Relaxed structures from a DFT study of these cases:
- an O vacancy with 2 N in place of 2 O beside it near the interface of amorphous HfO2 on amorphous InGaZn4O7
- an O vacancy near the interface of amorphous HfO2 on amorphous InGaZn4O7

They can include metastable forms and reference structures, such as a clean host or a free molecule. Learned potentials proposed many of the starting structures, and made any amorphous part.

A periodic cell (Ga11Hf40In11N2O154Zn44, charge +5, net moment 1 μB), relaxed in r2SCAN:
262
Lattice="11 0 0 0 11 0 0 0 26.5684" pbc="T T T"
O 4.343 8.583 0.149
O 10.961 7.132 0.525
O 2.921 6.45 0.655
O 9.678 9.472 0.828
In 1.375 2.522 0.893
O 6.723 8.901 0.942
Zn 7.299 7.044 1.079
O 1.873 9.987 1.123
Zn 0.023 10.801 1.155
O 6.124 5.503 1.306
Zn 5.858 1.742 1.41
O 1.234 4.474 1.507
Zn 2.848 8.328 1.464
In 7.926 10.448 1.604
O 5.175 10.915 1.557
Zn 4.373 5.95 1.99
Zn 3.322 0.046 2.122
O 10.791 1.523 2.097
Zn 10.13 7.865 2.145
O 7.729 1.374 2.311
O 2.55 1.784 2.475
O 5.285 3.178 2.529
Zn 5.489 9.07 2.547
O 8.832 4.034 2.601
Zn 6.847 4.251 2.638
O 8.395 7.199 2.744
Ga 9.214 2.278 2.832
O 4.149 7.755 2.901
Zn 1.445 5.135 3.262
O 3.416 5.352 3.631
O 0.069 6.481 3.641
O 6.997 9.892 3.616
Zn 0.929 1.746 3.746
In 3.684 3.121 3.76
O 10.19 9.153 3.89
In 8.998 5.606 4.006
O 3.921 10.546 3.992
Zn 5.733 0.151 4.43
Zn 8.165 8.586 4.385
O 1.671 3.419 4.461
O 9.855 1.791 4.575
O 7.044 4.748 4.559
Ga 3.483 7.002 4.628
O 2.12 8.37 4.604
Ga 0.343 7.944 4.745
Zn 10.056 10.863 4.834
O 5.002 1.978 5.078
O 1.213 0.271 5.156
Ga 2.703 10.029 5.21
Zn 6.358 3.26 5.497
O 8.112 7.092 5.599
O 9.966 4.855 5.759
Zn 6.376 6.08 5.841
O 4.912 7.338 5.775
Zn 0.97 4.598 5.882
Zn 9.496 2.982 6.144
O 2.275 6.014 6.149
O 8.936 10.247 6.292
O 6 10.741 6.476
Ga 1.144 1.404 6.645
O 10.977 7.886 6.551
Zn 4.649 1.21 6.823
O 7.73 2.311 6.814
O 5.409 4.513 6.89
Zn 5.258 8.908 6.854
O 3.322 9.644 6.935
Ga 7.695 0.385 7.002
O 0.384 3.023 7.021
In 9.374 6.429 7.121
Zn 3.716 5.332 7.283
O 2.802 1.218 7.447
Zn 10.338 9.492 7.545
O 0.003 0.402 7.738
Zn 1.577 7.309 7.692
O 7.811 5.341 8.142
In 6.606 3.582 8.429
O 10.993 5.846 8.501
Ga 2.567 10.505 8.474
O 5.238 1.947 8.594
O 3.307 6.889 8.596
O 6.145 8.27 8.715
O 7.688 0.134 8.844
Zn 0.68 4.042 8.76
O 2.652 4.159 8.848
O 9.291 8.04 8.829
O 1.226 9.176 8.822
Zn 3.31 2.367 9.181
Ga 0.178 1.165 9.38
Zn 4.28 8.336 9.459
Zn 5.754 0.338 9.55
In 6.872 6.412 9.634
O 4.079 10.277 9.686
O 1.954 0.802 9.85
Ga 10.157 6.681 9.919
In 7.779 9.251 9.885
O 10.758 2.838 9.976
O 5.441 4.923 10.06
In 3.405 5.576 10.246
O 7.37 3.044 10.506
O 10.152 0.237 10.618
Zn 8.138 1.258 10.565
In 0.292 9.328 10.707
O 8.729 5.978 10.867
O 0.52 7.216 11.016
O 3.919 2.276 11.136
O 6.874 10.812 11.208
O 3.884 7.462 11.262
O 6.877 7.735 11.34
Zn 5.57 3.368 11.396
O 9.284 8.9 11.428
In 3.323 0.258 11.588
Zn 8.486 4.218 11.613
Zn 10.612 2.053 11.804
O 2.619 4.993 12.082
O 1.654 10.047 12.139
Ga 5.364 7.949 12.314
Zn 2.566 3.006 12.364
N 10.416 4.101 12.395
Zn 8.546 7.373 12.448
Zn 9.093 10.544 12.405
Zn 1.118 6.214 12.533
Zn 2.785 8.531 12.545
O 8.901 1.488 12.601
O 4.59 9.619 12.622
O 1.068 1.832 12.989
N 0.216 4.524 13.14
Zn 6.197 10.724 13.064
O 5.177 3.983 13.216
O 3.672 0.904 13.629
O 8.073 4.141 13.602
O 6.353 1.571 13.743
Zn 3.66 5.22 13.804
O 5.507 6.88 13.795
O 1.635 7.606 13.759
Zn 0.894 10.935 13.844
Ga 8.027 2.31 14.028
O 10.069 9.974 13.983
Zn 6.436 5.148 14.102
O 9.397 6.755 14.06
O 7.274 9.275 14.091
O 2.858 3.355 14.341
Zn 10.727 8.154 14.429
Hf 4.699 2.404 14.629
Hf 0.941 2.815 14.941
Zn 3.738 10.572 15.022
O 4.264 8.739 15.342
O 1.857 9.861 15.263
O 10.216 3.636 15.435
Hf 8.545 10.232 15.433
O 8.462 1.241 15.548
Hf 9.095 5.295 15.509
O 3.051 5.923 15.499
O 0.579 1.022 15.578
Hf 6.058 7.974 15.572
O 7.155 6.144 15.735
Hf 2.381 7.822 15.754
O 4.991 3.984 16.011
O 4.862 0.932 16.123
O 0.446 7.443 16.161
O 7.822 3.808 16.303
O 9.916 9.477 16.579
O 6.844 9.659 16.572
O 1.718 3.394 16.746
Hf 3.266 4.634 17.083
Hf 1.005 10.577 17.069
O 5.223 6.956 17.203
Hf 8.818 2.308 17.395
O 9.534 5.96 17.378
Hf 6.451 4.934 17.467
Hf 5.886 0.198 17.642
O 2.494 8.839 17.559
Hf 10.343 7.778 17.832
O 2.13 0.886 17.927
O 10.424 0.927 17.987
O 2.768 6.207 18.249
O 7.775 0.695 18.306
O 10.172 3.46 18.376
Hf 0.964 2.38 18.502
O 4.8 4.335 18.488
Hf 4.006 7.858 18.58
O 7.563 3.372 18.695
O 4.84 9.888 18.682
O 8.689 8.642 18.766
O 0.188 9.551 18.752
O 7.396 6.013 18.898
O 5.251 1.565 19.176
O 2.316 3.834 19.17
Hf 9.029 4.886 19.429
O 0.462 7.107 19.42
Hf 9.44 10.567 19.491
O 5.55 7.586 19.906
Hf 4.161 3.269 20.117
Hf 1.766 5.639 20.137
Hf 7.609 7.771 20.25
O 2.452 10.416 20.291
Hf 4.395 10.967 20.411
O 9.077 1.326 20.531
O 0.828 1.977 20.477
Hf 7.188 2.099 20.54
O 2.918 7.588 20.451
Hf 1.147 8.861 20.494
O 10.891 4.709 20.643
O 8.95 6.456 20.872
O 8.529 3.774 21.02
O 10.882 10.442 21.028
O 5.845 3.555 21.094
O 8.479 9.571 21.087
O 6.311 0.35 21.168
O 3.483 1.609 21.228
O 3.487 4.95 21.176
Hf 10.262 2.734 21.535
Hf 4.723 7.499 21.776
Hf 1.689 0.628 21.895
O 4.623 9.572 21.886
O 10.843 7.985 22.059
O 6.731 8.144 22.166
O 1.371 5.983 22.27
Hf 10.157 5.905 22.467
O 1.756 9.532 22.503
O 5.791 5.974 22.614
O 7.407 2.289 22.694
O 10.871 1.188 22.847
Hf 9.846 9.855 22.79
Hf 6.462 10.146 22.807
O 1.805 3.155 22.986
Hf 6.573 4.135 22.994
O 10.351 3.924 23.184
Hf 2.932 4.695 23.159
O 3.48 7.203 23.339
O 8.287 5.521 23.427
Hf 1.45 7.783 23.472
O 8.251 10.882 23.506
O 4.631 3.566 23.659
O 8.81 8.324 23.799
O 2.257 0.764 23.911
Hf 7.111 7.121 24.101
O 5.654 0.511 24.175
Hf 0.535 2.381 24.51
O 10.905 6.684 24.463
O 5.932 8.835 24.504
O 10.989 9.558 24.554
Hf 7.683 1.503 24.674
Hf 4.03 1.913 24.837
O 7.266 3.617 24.949
Zn 9.195 4.121 24.91
O 2.442 5.611 24.897
O 9.516 2.036 24.983
O 5.607 6.096 25.227
O 2.2 8.417 25.24
Hf 3.897 7.115 25.465
Hf 1.905 10.413 25.468
O 2.396 2.817 25.635
Hf 9.851 8.109 25.619
O 0 4.023 25.76
O 3.728 0.124 25.902
O 8.193 7.019 25.899
O 0.686 0.9 26.144
Hf 5.54 10.123 26.111
Zn 5.931 4.39 26.237
O 7.268 0.299 26.284
O 5.237 2.539 26.27
Hf 1.072 5.614 26.424

A periodic cell (Ga11Hf40In11N2O154Zn44, charge +6), relaxed in r2SCAN:
262
Lattice="11 0 0 0 11 0 0 0 26.5684" pbc="T T T"
O 4.341 8.55 0.159
O 10.953 7.115 0.54
O 2.913 6.418 0.663
O 9.67 9.458 0.834
In 1.36 2.514 0.889
O 6.715 8.887 0.96
Zn 7.293 7.032 1.101
O 1.865 9.966 1.13
Zn 0.014 10.786 1.164
O 6.113 5.498 1.312
Zn 5.845 1.727 1.436
O 1.212 4.458 1.523
Zn 2.84 8.306 1.47
In 7.922 10.433 1.624
O 5.167 10.899 1.567
Zn 4.363 5.927 2.005
Zn 3.309 0.034 2.126
O 10.773 1.512 2.093
Zn 10.124 7.861 2.159
O 7.715 1.364 2.321
O 2.541 1.78 2.467
O 5.265 3.187 2.519
O 8.823 4.028 2.599
Zn 6.841 4.239 2.634
Zn 5.482 9.055 2.568
Ga 9.202 2.274 2.835
O 8.388 7.202 2.756
O 4.14 7.741 2.906
Zn 1.427 5.125 3.272
O 3.393 5.345 3.644
O 6.988 9.887 3.624
Zn 0.92 1.744 3.725
O 0.06 6.477 3.651
In 3.67 3.116 3.757
O 10.183 9.155 3.888
In 8.987 5.604 4.002
O 3.913 10.543 3.993
Zn 5.724 0.156 4.419
Zn 8.171 8.607 4.418
O 1.665 3.395 4.492
O 7.03 4.755 4.547
O 9.85 1.799 4.579
Ga 3.456 7.007 4.622
O 2.103 8.377 4.59
Ga 0.331 7.945 4.749
Zn 10.059 10.87 4.829
O 1.202 0.274 5.132
O 4.999 1.988 5.063
Ga 2.686 10.032 5.203
Zn 6.348 3.272 5.49
O 8.091 7.094 5.606
O 9.955 4.86 5.758
Zn 6.354 6.102 5.796
O 4.871 7.332 5.791
Zn 0.961 4.611 5.887
Zn 9.486 2.99 6.145
O 2.25 6.036 6.155
O 8.913 10.232 6.264
O 5.976 10.743 6.463
Ga 1.138 1.449 6.59
O 10.957 7.9 6.555
Zn 4.629 1.211 6.795
O 7.715 2.314 6.797
O 5.416 4.553 6.891
Zn 5.222 8.914 6.858
O 3.287 9.647 6.934
Ga 7.678 0.384 6.97
O 0.378 3.053 7.048
In 9.363 6.432 7.113
Zn 3.727 5.394 7.25
O 2.781 1.232 7.413
Zn 10.333 9.524 7.527
O 10.969 0.456 7.671
Zn 1.548 7.324 7.708
O 7.853 5.31 8.179
In 6.602 3.583 8.408
O 10.994 5.892 8.516
Ga 2.523 10.53 8.451
O 5.2 1.976 8.558
O 3.287 6.926 8.614
O 6.093 8.294 8.703
O 7.674 0.146 8.807
Zn 0.693 4.098 8.77
O 2.663 4.194 8.84
O 9.201 8.022 8.817
O 1.153 9.236 8.813
Zn 3.283 2.389 9.132
Ga 0.154 1.254 9.29
Zn 5.728 0.385 9.509
Zn 4.244 8.37 9.492
In 6.881 6.458 9.578
O 4.032 10.306 9.678
O 1.921 0.853 9.816
Ga 10.116 6.735 9.903
In 7.735 9.295 9.864
O 10.793 2.898 10.012
O 5.489 4.947 10.078
In 3.475 5.576 10.218
O 10.126 0.321 10.531
O 7.314 2.983 10.472
Zn 8.165 1.22 10.557
In 0.243 9.453 10.719
O 8.732 5.976 10.9
O 0.452 7.346 10.988
O 3.896 2.32 11.117
O 6.775 10.876 11.146
O 3.853 7.473 11.324
O 6.867 7.769 11.295
Zn 5.548 3.367 11.403
O 9.246 8.98 11.401
In 3.315 0.307 11.538
Zn 8.284 4.224 11.554
Zn 10.618 1.927 11.761
O 2.63 4.998 12.061
N 10.365 4.29 12.218
O 1.639 10.145 12.154
Zn 2.546 3.025 12.335
Zn 1.405 6.445 12.316
Ga 5.379 7.98 12.309
Zn 8.535 7.414 12.415
O 8.918 1.48 12.597
O 4.599 9.648 12.63
Zn 8.883 10.466 12.574
Zn 2.836 8.697 12.655
N 10.98 5 12.786
O 1.015 1.991 13.011
Zn 6.135 10.866 13.015
O 5.18 4.054 13.219
O 3.681 0.919 13.616
O 8.103 4.159 13.551
O 6.371 1.688 13.717
Zn 3.65 5.199 13.814
O 5.719 6.987 13.807
O 1.671 7.654 13.756
O 7.484 9.682 13.879
Zn 0.888 10.955 13.886
Ga 8.074 2.34 14.015
O 10.152 9.988 14.014
Zn 6.494 5.182 14.081
O 9.312 6.849 14.085
O 2.885 3.364 14.328
Zn 10.734 8.162 14.428
Hf 4.728 2.417 14.632
Hf 1.037 2.788 15.003
Zn 3.768 10.559 15.008
O 10.517 3.982 15.082
O 4.262 8.705 15.336
O 1.889 9.873 15.293
O 8.549 1.292 15.54
Hf 9.176 5.364 15.541
O 3.118 5.925 15.505
Hf 8.607 10.283 15.468
O 0.552 1.023 15.63
Hf 6.01 7.87 15.699
O 7.157 6.068 15.799
Hf 2.374 7.804 15.763
O 5.054 3.939 16.033
O 4.901 0.905 16.093
O 0.439 7.354 16.126
O 8.035 3.777 16.306
O 6.859 9.587 16.464
O 9.997 9.459 16.593
O 1.807 3.365 16.791
Hf 3.323 4.635 17.12
Hf 1.021 10.551 17.104
O 5.178 6.903 17.243
O 9.572 5.95 17.434
Hf 8.831 2.208 17.466
Hf 6.524 4.807 17.481
Hf 5.878 0.151 17.635
O 2.462 8.793 17.575
Hf 10.392 7.766 17.843
O 2.157 0.862 17.955
O 10.447 0.888 18.028
O 7.799 0.542 18.218
O 10.205 3.43 18.326
O 2.761 6.174 18.277
Hf 0.993 2.351 18.538
O 4.831 4.285 18.507
Hf 3.976 7.829 18.634
O 7.552 3.282 18.686
O 4.838 9.837 18.669
O 8.706 8.578 18.759
O 0.206 9.522 18.79
O 7.404 5.94 18.902
O 5.283 1.504 19.166
O 2.334 3.805 19.211
Hf 9.074 4.862 19.429
O 0.477 7.079 19.451
Hf 9.448 10.504 19.511
O 5.553 7.546 19.915
Hf 4.166 3.245 20.146
Hf 1.764 5.601 20.171
Hf 7.617 7.726 20.26
O 2.461 10.375 20.314
Hf 4.402 10.93 20.415
O 9.07 1.297 20.484
O 0.832 1.937 20.495
O 2.922 7.553 20.479
Hf 1.146 8.826 20.538
Hf 7.186 2.073 20.607
O 10.907 4.661 20.64
O 8.963 6.414 20.88
O 8.555 3.73 20.99
O 5.85 3.538 21.121
O 8.49 9.52 21.082
O 10.884 10.41 21.056
O 6.311 0.32 21.197
O 3.498 1.573 21.227
O 3.494 4.918 21.208
Hf 10.265 2.696 21.548
Hf 4.731 7.46 21.796
Hf 1.695 0.594 21.918
O 4.627 9.537 21.889
O 10.844 7.952 22.087
O 6.737 8.112 22.175
O 1.364 5.944 22.29
Hf 10.146 5.876 22.502
O 1.761 9.497 22.532
O 5.801 5.944 22.625
O 7.429 2.284 22.707
Hf 9.848 9.825 22.817
Hf 6.447 10.109 22.836
O 10.862 1.148 22.859
O 1.785 3.106 22.969
Hf 6.543 4.111 23.043
O 10.343 3.893 23.189
Hf 2.905 4.647 23.182
O 3.485 7.179 23.355
O 8.284 5.488 23.451
Hf 1.452 7.742 23.501
O 8.243 10.859 23.5
O 4.614 3.531 23.674
O 8.806 8.3 23.816
O 2.255 0.735 23.926
Hf 7.112 7.094 24.121
O 5.654 0.489 24.189
Hf 0.53 2.345 24.52
O 10.892 6.653 24.481
O 5.926 8.804 24.519
O 10.983 9.533 24.574
Hf 7.685 1.467 24.696
Hf 4.028 1.877 24.863
Zn 9.19 4.086 24.93
O 2.421 5.596 24.901
O 9.516 2.003 24.997
O 7.26 3.578 24.977
O 5.602 6.05 25.224
O 2.192 8.382 25.265
Hf 3.897 7.08 25.48
Hf 1.9 10.38 25.485
O 2.391 2.804 25.628
Hf 9.841 8.09 25.644
O 10.998 3.993 25.769
O 3.723 0.091 25.916
O 8.183 7.001 25.917
Hf 5.538 10.093 26.136
O 0.687 0.878 26.151
O 7.274 0.265 26.293
O 5.229 2.512 26.289
Zn 5.926 4.361 26.268
Hf 1.06 5.596 26.439

A periodic cell (Ga11Hf40In11N2O154Zn44, charge +4), relaxed in r2SCAN:
262
Lattice="11 0 0 0 11 0 0 0 26.5684" pbc="T T T"
O 4.353 8.597 0.151
O 10.97 7.139 0.516
O 2.93 6.467 0.655
O 9.694 9.482 0.819
In 1.39 2.525 0.902
O 6.74 8.912 0.932
Zn 7.313 7.05 1.073
O 1.889 9.995 1.128
Zn 0.039 10.808 1.166
O 6.141 5.506 1.298
Zn 5.871 1.75 1.408
O 1.249 4.482 1.505
Zn 2.868 8.339 1.481
In 7.943 10.457 1.596
O 5.181 10.922 1.562
Zn 4.389 5.952 1.977
Zn 3.334 0.051 2.144
O 10.804 1.535 2.101
Zn 10.136 7.865 2.14
O 7.746 1.382 2.297
O 2.558 1.788 2.49
O 5.296 3.188 2.523
Zn 5.516 9.069 2.54
O 8.832 4.043 2.612
Zn 6.847 4.274 2.664
O 8.399 7.206 2.736
Ga 9.223 2.29 2.834
O 4.184 7.755 2.898
Zn 1.453 5.141 3.267
O 3.434 5.35 3.608
O 0.07 6.484 3.627
O 7.008 9.902 3.614
Zn 0.933 1.764 3.767
In 3.699 3.132 3.764
O 10.202 9.159 3.878
In 8.999 5.619 4.02
O 3.916 10.546 4.019
Zn 5.734 0.138 4.445
Zn 8.173 8.596 4.391
O 1.685 3.441 4.465
O 9.862 1.793 4.573
O 7.051 4.766 4.589
Ga 3.532 6.983 4.627
O 2.138 8.352 4.556
Ga 0.353 7.944 4.73
Zn 10.058 10.862 4.838
O 5.022 1.97 5.059
O 1.2 0.255 5.156
Ga 2.686 10.008 5.212
Zn 6.376 3.256 5.495
O 8.173 7.102 5.592
O 9.992 4.851 5.753
O 4.971 7.323 5.769
Zn 0.993 4.614 5.91
Zn 6.44 6.045 5.991
Zn 9.509 2.983 6.148
O 2.323 6.04 6.118
O 8.921 10.245 6.282
O 0.051 7.907 6.55
O 5.972 10.735 6.497
Ga 1.139 1.369 6.667
Zn 4.67 1.268 6.824
O 7.732 2.309 6.813
O 5.343 4.423 6.878
Zn 5.265 8.887 6.86
O 3.199 9.466 6.95
Ga 7.686 0.383 7.012
O 0.405 3.002 7.01
In 9.415 6.434 7.125
Zn 3.683 5.279 7.309
O 2.819 1.13 7.411
Zn 1.851 7.604 7.498
Zn 10.324 9.48 7.553
O 10.993 0.38 7.76
O 7.651 5.437 7.99
In 6.576 3.592 8.444
O 10.831 5.708 8.535
Ga 2.575 10.502 8.498
O 5.221 1.942 8.611
O 3.358 6.882 8.585
O 6.156 8.292 8.701
Zn 0.633 3.985 8.791
O 2.615 4.14 8.844
O 9.337 8.073 8.819
O 7.696 0.147 8.851
O 1.256 9.18 8.856
Zn 3.304 2.364 9.216
Ga 0.165 1.124 9.42
Zn 4.307 8.333 9.481
Zn 5.746 0.33 9.558
In 6.826 6.412 9.63
O 4.076 10.268 9.686
O 1.969 0.834 9.844
Ga 10.155 6.669 9.923
In 7.79 9.251 9.878
O 10.706 2.785 10.004
O 5.398 4.918 10.044
In 3.342 5.58 10.249
O 7.378 3.086 10.516
O 10.168 0.17 10.65
Zn 8.099 1.277 10.598
In 0.278 9.271 10.717
O 8.671 5.998 10.813
O 0.515 7.158 11.047
O 3.923 2.275 11.163
O 6.846 10.798 11.193
O 3.887 7.449 11.26
O 6.843 7.746 11.33
Zn 5.569 3.393 11.411
O 9.265 8.847 11.433
In 3.301 0.26 11.618
Zn 8.61 4.231 11.593
Zn 10.589 2.002 11.876
O 2.565 4.994 12.082
O 1.653 10.012 12.125
Ga 5.348 7.968 12.326
Zn 2.524 3.017 12.353
Zn 8.498 7.331 12.435
Zn 9.074 10.48 12.407
N 10.354 3.906 12.502
Zn 2.731 8.46 12.49
O 8.834 1.396 12.6
Zn 0.95 6.113 12.632
O 4.564 9.622 12.637
O 1.116 1.756 12.985
Zn 6.172 10.738 13.051
O 5.146 4.01 13.226
N 0.197 4.396 13.237
O 8.055 4.132 13.643
O 3.674 0.898 13.654
O 6.313 1.591 13.707
Zn 3.597 5.213 13.791
O 5.531 6.909 13.805
O 1.614 7.578 13.754
Zn 0.898 10.906 13.835
Ga 7.994 2.295 13.997
O 10.072 9.935 13.983
Zn 6.417 5.156 14.104
O 9.356 6.733 14.051
O 7.262 9.301 14.091
O 2.834 3.35 14.347
Zn 10.707 8.112 14.403
Hf 4.677 2.414 14.627
Hf 0.9 2.828 14.912
Zn 3.756 10.562 15.02
O 1.867 9.863 15.257
O 4.272 8.74 15.385
Hf 8.553 10.244 15.418
O 8.417 1.244 15.54
Hf 9.067 5.256 15.492
O 3.046 5.933 15.501
O 0.538 1.009 15.55
O 10.149 3.549 15.591
Hf 6.073 7.984 15.573
O 7.155 6.156 15.745
Hf 2.369 7.833 15.734
O 4.968 3.991 16.02
O 4.886 0.945 16.123
O 0.435 7.454 16.155
O 7.763 3.825 16.315
O 9.908 9.493 16.592
O 6.866 9.665 16.579
O 1.695 3.405 16.733
Hf 0.985 10.59 17.041
Hf 3.253 4.633 17.073
O 5.236 6.953 17.213
Hf 8.844 2.361 17.352
O 9.521 5.96 17.366
Hf 6.434 4.965 17.473
Hf 5.912 0.209 17.631
O 2.481 8.83 17.558
Hf 10.333 7.779 17.82
O 2.126 0.889 17.904
O 10.427 0.943 17.98
O 7.789 0.731 18.314
O 2.774 6.206 18.257
O 10.179 3.468 18.418
Hf 0.969 2.385 18.488
O 4.792 4.345 18.492
Hf 4.003 7.868 18.563
O 7.582 3.393 18.698
O 0.183 9.561 18.743
O 4.847 9.903 18.666
O 8.685 8.655 18.766
O 7.393 6.03 18.912
O 5.256 1.577 19.172
O 2.315 3.837 19.168
Hf 9.027 4.899 19.431
O 0.461 7.113 19.409
Hf 9.441 10.586 19.471
O 5.55 7.609 19.902
Hf 4.165 3.275 20.111
Hf 1.773 5.649 20.129
Hf 7.61 7.783 20.247
O 2.458 10.425 20.275
O 2.92 7.6 20.445
Hf 4.402 10.975 20.394
O 9.084 1.331 20.545
O 0.837 1.988 20.475
Hf 7.199 2.107 20.509
Hf 1.15 8.872 20.473
O 10.893 4.727 20.655
O 8.954 6.471 20.876
O 8.524 3.789 21.032
O 10.89 10.454 21.019
O 5.852 3.555 21.086
O 8.485 9.584 21.085
O 6.319 0.356 21.151
O 3.487 1.612 21.224
O 3.495 4.962 21.168
Hf 10.267 2.743 21.525
Hf 4.728 7.513 21.768
Hf 1.695 0.632 21.884
O 4.627 9.586 21.88
O 10.851 7.996 22.048
O 6.734 8.158 22.165
O 1.383 5.998 22.269
Hf 10.171 5.913 22.458
O 1.767 9.543 22.488
O 5.799 5.983 22.606
O 7.41 2.286 22.691
O 10.885 1.205 22.842
Hf 9.85 9.863 22.775
Hf 6.468 10.164 22.795
O 1.832 3.178 23.006
Hf 6.601 4.141 22.972
O 10.363 3.93 23.18
Hf 2.959 4.719 23.155
O 3.488 7.209 23.334
O 8.299 5.532 23.422
Hf 1.458 7.801 23.46
O 8.259 10.886 23.508
O 4.652 3.58 23.655
O 8.821 8.33 23.79
O 2.263 0.773 23.907
Hf 7.118 7.131 24.093
O 5.66 0.521 24.169
Hf 0.549 2.392 24.507
O 10.92 6.696 24.456
O 5.939 8.847 24.501
O 0.001 9.564 24.541
Hf 7.691 1.515 24.666
Hf 4.039 1.927 24.828
O 7.28 3.631 24.938
Zn 9.209 4.131 24.901
O 2.463 5.615 24.904
O 9.526 2.045 24.979
O 5.615 6.112 25.226
O 2.214 8.433 25.229
Hf 3.905 7.13 25.464
Hf 1.915 10.427 25.468
O 2.408 2.818 25.645
Hf 9.864 8.118 25.609
O 0.011 4.034 25.756
O 3.738 0.136 25.896
O 8.204 7.03 25.89
O 0.693 0.908 26.146
Hf 5.549 10.135 26.106
Zn 5.947 4.399 26.227
O 7.273 0.311 26.279
O 5.251 2.546 26.261
Hf 1.085 5.621 26.424
